DFT results

Q: What does r2SCAN+rVV10 give for rhombohedral As1 I1 Mg1 Sr1 in R-3m?
A: The volume is 31.7 A^3/atom.

Task: estimate the r2SCAN+U result for tetragonal F5 Mn1 Rb3 in I4/mcm.
Answer: volume 19.5 A^3/atom

Task: estimate the r²SCAN result for PtSc6Se5 in C2/m.
Answer: volume 20.8 A^3/atom

Task: estimate the r²SCAN result for cubic Al1 La2 Mg1 in Fm-3m.
Answer: volume 29.2 A^3/atom

Q: What does r²SCAN give for monoclinic Co3 Ni1 P4 in Pm?
A: The volume is 11.5 A^3/atom.

Q: What does r²SCAN give for tetragonal Ba2 Cs1 H11 Ni2 in I4/mmm?
A: The volume is 13.9 A^3/atom.

Q: What does r²SCAN give for hexagonal Ag1 Bi2 Ti6 in P-62m?
A: The volume is 19.3 A^3/atom.

Task: estimate the r2SCAN+rVV10 result for monoclinic H1 Si1 Te1 in C2/m.
Answer: volume 27.1 A^3/atom

Q: What does r2SCAN+rVV10 give for rhombohedral As2 Pb3 Te6 in R-3m?
A: The volume is 31.1 A^3/atom.

Q: What does r2SCAN+U+rVV10 give for rhombohedral Br8 Co2 Cs1 Pd1 in R-3?
A: The volume is 29.4 A^3/atom.

Task: estimate the r²SCAN result for hexagonal Fe1 La1 Ni4 in P-6m2.
Answer: volume 14.4 A^3/atom

Task: estimate the r²SCAN result for Pt2B in Pnma.
Answer: volume 13.4 A^3/atom

Task: estimate the r²SCAN result for cubic Ru1 V2 W1 in Fm-3m.
Answer: volume 13.8 A^3/atom

Q: What does r²SCAN give for monoclinic B1 Pd1 Pt1 in P2/m?
A: The volume is 12.9 A^3/atom.

Q: What does r2SCAN+U give for trigonal Cl6 Cs1 Na1 Np1 in P-31c?
A: The volume is 37.2 A^3/atom.

Q: What does r2SCAN+rVV10 give for tetragonal Ce1 Pa1 Se4 in P4/mmm?
A: The volume is 26.9 A^3/atom.